DFT results

| compound | case | theory | remark | result |
|---|---|---|---|---|
| interfacial diffusion of C at the Mo(110)/TiN(111) coincidence interface with Ti-terminated TiN | surface cell ratio 14:13, misorientation 0.8°, ε1 = 0.2% and ε2 = -2.7% in TiN | r2SCAN | this method missed its lab check; an idealized interface | interstitial C migration energy along [-111] 2.40 eV; interstitial C migration energy along [1-12] 2.40 eV |
| bulk diffusion of carbon in bcc tantalum | - | RPBE | the same calculation in r2SCAN missed its lab check | activation energy for interstitial C migration 1.52 eV |
| C diffusion along the coincidence interface of Ru(0001) with N-terminated TiN(111) | matched at 16:13 surface cells, rotated by 13.9°, TiN strained by 0.3% and 0.3% | r2SCAN | this method missed its lab check; an idealized interface | interstitial C migration energy along [2-1-10] 1.28 eV; interstitial C migration energy along [01-10] 1.28 eV |
| C diffusion along the coincidence interface of Cu(111) with two sheets of graphene | 12:13 surface unit cell match, twist angle 16.1°, graphene strain -1.5% and -1.5% | RPBE+D4 | the same calculation in r2SCAN missed its lab check; an idealized interface; its electronic state is unsure; its dispersion energy is unsure | interstitial C migration energy along [-101] 0.33 eV; interstitial C migration energy along [1-21] 0.33 eV |